Task: estimate the DFT-r2SCAN result for tetragonal Ba3In2O6 (space group I4/mmm).
Answer: a-axis CTE at 300 K 10.3 ppm/K, linear thermal expansion coefficient αb at 300 K 10.3 ppm/K and c-axis CTE at 300 K 19.3 ppm/K